Computed values

Compound & Symmetry & Method & Net moment [μB/atom] \\
\hline
Ga₃Br₅ & P-1, triclinic & r2SCAN+rVV10 & 0.0 \\
LiSbF6 & R-3 & r2SCAN & 0.0 \\